EuNp(PO4)2 in P-1, 237Np Mössbauer spectrum; r2SCAN meta-GGA; Np isomer shift δ (vs. NpAl₂): 19 mm/s
C₅H₄AgF₃N₂O₃S in C2/c; r2SCAN+rVV10; average F Bader charge: -0.67 e
Mg2ZrRh2 in Cmmm; r2SCAN meta-GGA; mean atoms-in-molecules (AIM) basin volume for Mg: 11.2 Å^3; mean atoms-in-molecules (AIM) basin volume for Zr: 12.5 Å^3; mean atoms-in-molecules (AIM) basin volume for Rh: 29.2 Å^3
Ba₃Sr₂Al₅Sn in P-6m2; r2SCAN meta-GGA; color coordinate L*: 77; color coordinate a*: -1; colour coordinate b*: 1; colour coordinate C* (CIELAB): 2